First-principles data

HSE06 + spin-orbit coupling gives InAs0.375P0.625/Si0.125Ge0.75Sn0.125 on In0.375Ga0.625As(110) (remark: this method failed a lab check: barrier for electrons) a conduction band discontinuity ΔEc (positive if higher in the second layer) of 0.0483 eV.